Task: estimate the r2SCAN meta-GGA result for w-Ga0.75Sc0.25N:In with In at 16.7% of cation sites (fully relaxed, single Ga28Sc12In8N48 SQS) (remark: not checked against measurements).
Answer: longitudinal sound speed along c at open circuit 6.93 km/s

Q: What does r²SCAN-D4//ωB97X-D3(BJ) give for the gas-phase dissociative electron attachment e⁻ + FeCpMe(CO) → FeCp(CO) + CH3⁻ (remark: not checked against measurements)?
A: The thermochemical threshold energy at 0 K is 2.00 eV.

Q: What does PBEsol + harmonic transition-state theory on rescaled r²SCAN geometries and vibrations give for F migration by the interstitial mechanism in Ta2N (P-31m) (in the fastest direction, within the (001) plane) (remark: not checked against measurements; most of the impurity would be trapped at vacancies, so a measured diffusivity would be lower; reaching this path from the most stable site may cost more)?
A: The log10 of the diffusivity in m²/s (100 °C) is -17.5, the log10 of the diffusivity in m²/s (400 °C) is -12.6, the log10 of the diffusivity in m²/s (800 °C) is -10.3, the activation energy of diffusion (Arrhenius slope at 400 °C) is 0.82 eV and the log10 of the diffusion prefactor D0 in m²/s (400 °C) is -6.5.

Task: estimate the scalar-relativistic r²SCAN result for a pair of neutral Be and Fe atoms in vacuum (lowest-lying state found, unrestricted orbitals).
Answer: net number of unpaired spins (0.35 Å apart) 0.00, net number of unpaired spins (0.4 Å apart) 0.00, net number of unpaired spins (0.45 Å apart) 0.00, net number of unpaired spins (0.5 Å apart) 0.00, net number of unpaired spins (0.6 Å apart) 0.00 and net number of unpaired spins (0.7 Å apart) 0.00

Task: estimate the r2SCAN meta-GGA result for the F-for-O substitution in amorphous In-Zn oxide with 1 In to every 1 Zn (at an O site originally bonded to Zn at 1.96 Å, In at 2.09 Å, In at 2.14 Å, Zn at 2.22 Å, Fermi level at the conduction band minimum, against ½F2 and ½O2) (remark: a learned potential made the glass; not checked against measurements; one site in one model; in a larger cell the conduction band may take its electrons; includes a lasting rearrangement of the glass).
Answer: formation energy (charge -1) 1.03 eV

Q: What does HSE06 ΔSCF on r²SCAN+rVV10 geometries give for a C atom (in C10H18HfNO; bonded to H, 2 C and Hf; one of 5 alike) of the adsorbed product of the step O-Hf(C5H5)(NMe2)2* + iPrOH → O-Hf(C5H5)(NMe2)(OiPr)* + HNMe2 (earlier: HfCp(NMe2)3 binds at O-H and loses NMe2 as HNMe2) on silanol-terminated SiO2 (α-cristobalite, (101) face) with 4.9 single ≡Si–OH sites per nm² (θ = 0.61 nm⁻²) (remark: its lab check passed, but had no case like this; the product may have lower forms)?
A: The core-level C 1s binding energy (from the vacuum level of the adsorbate-free surface, calibrated to one measured line) is 290.32 eV.

Task: estimate the r2SCAN meta-GGA result for an O atom (bonded to 1 In and 3 Zn; 3.24 Å from the defect) at an O vacancy holding one H (charge +1; as H on metal; the missing O was bonded to 1 In, 1 Ga and 1 Zn; nearest metals Ga at 2.0 Å, Zn at 2.3 Å, In at 2.7 Å, Zn at 3.3 Å and Zn at 3.5 Å) in a-InGaZnO (In:Ga:Zn = 1:3:6) (remark: not checked against measurements; a learned potential made the glass; includes a lasting rearrangement of the glass; without the cell's charged background, about 0.2 eV higher per unit of positive charge; with the core hole its sign may differ).
Answer: initial-state O 1s binding-energy shift (relative to its element's mean in the defect-free film) 0.21 eV and initial-state O 1s binding-energy shift (relative to the same atom without the defect) 0.26 eV

Q: What does RPBE//r²SCAN+rVV10 give for the reaction Ga(CH3)3(g) → Ga(CH3)2* + CH3* (dissociative adsorption; Ga(CH3)2 goes to the As atom and CH3 to the Ga atom) at two bonded surface atoms (bare Ga and bare As) on clean Al0.5Ga0.5As (110) (surface supercell of 1.36 nm²) (remark: not checked against measurements; one random arrangement of the alloy)?
A: The reaction energy (from the separated reactants to the product) is -0.10 eV.

Task: estimate the LAK on r²SCAN geometries result for an O atom (bonded to 2 In, 1 Ga and 1 Zn at 1.87 to 2.37 Å) in InGaZnO4 (amorphous) (quenched sample no. 4, free of defects) (remark: such values missed their lab check; a learned potential made the glass).
Answer: quadrupole coupling C_Q of ¹⁷O 2.41 MHz

Task: estimate the HSE06 hybrid DFT result for free-standing 2H-MoSe2 monolayer with an adsorbed Cl atom (remark: such sites, shapes and spins missed their lab check).
Answer: height of the Cl atom above the sheet's outer atomic plane (charge 0) 2.47 Å, Bader charge of the Cl atom (charge 0) -0.39 e, net spin moment (charge -1) 0.0 μB, distance from the Cl atom to its nearest neighbour, Se (charge -1) 3.09 Å, height of the Cl atom above the sheet's outer atomic plane (charge -1) 2.46 Å and Bader charge of the Cl atom (charge -1) -0.73 e

Q: What does HSE06 hybrid DFT give for substitutional tin on the aluminum site in sapphire (Al2O3) (remark: the host's gap may be too narrow; this method missed its lab check)?
A: The transition level above valence band (+1/-1) is 5.82 eV and the transition level below conduction band (+1/-1) is 2.29 eV.

Q: What does RPBE//rev-vdW-DF2 give for the reaction ring-C6* → chain-C6* on Ru(0001) (chain-C6: a chain of bare carbon atoms, ring-C6: a ring of bare carbon atoms)?
A: The activation barrier from the adsorbed reactant is 0.80 eV.

Q: What does DFT (PBEsol) give for the band of the Si-H stretch of SiH bonded to Ge and two Si (one mode per cell) at the reacting site before the step SiH2Cl2(g) → SiH2Cl* + Cl* (at two bonded surface atoms (bare Ge and bare Ge)) on otherwise hydrogen-covered silicon (110) face (simulation cell of 1.3 nm²)?
A: The mean length of the stretching bonds is 1.513 Å.

Q: What does LAK on r²SCAN geometries give for Si (Fd-3m) doped with 0.781 at.% substitutional Al (3.9×10²⁰ cm⁻³) (neutral dopants arranged periodically, fixed undoped r2SCAN cell, without spin-orbit interaction) (remark: not checked against measurements)?
A: The Fermi level below the valence band edge (undoped host with as many holes in jellium) is 0.163 eV.

Q: What does harmonic transition-state theory on RPBE//rev-vdW-DF2 give for the elementary step TaNF* → TaF* + N* over the nitrogen-terminated (10-11) facet of ε-phase TaN (remark: the saddle has no imaginary mode on a rigid slab)?
A: The log10 of the forward rate constant in s⁻¹ (200 °C) is -1.2, the log10 of the forward rate constant in s⁻¹ (300 °C) is 1.3, the log10 of the forward rate constant in s⁻¹ (400 °C) is 3.0 and the log10 of the backward rate constant in s⁻¹ (300 °C, per site at unit coverages) is 8.4.

Q: What does optB88-vdW on rev-vdW-DF2 geometries give for an ordered monolayer of the phosphonic acid C10H6F17O3P (R-PO(OH)2 → RPO3H* + H*, R = 1H,1H,2H,2H-perfluorodecyl, H* on a surface anion) on clean monoclinic HfO2(001) (surface density 1.9 molecules per nm², 1 in each cell) (remark: this kind of calculation missed its lab check; such changes were mostly too negative; protons moved, so the layer isn't quite the equation's product; includes a rearrangement of the surface; the reference surface relaxed to a lower form)?
A: The change in work function on coating (the step in the vacuum level, with no band bending) is -0.80 eV.